Calculated properties

Ti-Ta-Ag compound Ti4TaAg3 (P4/mmm); EAM (force field); volume: 17.8 Å³ per atom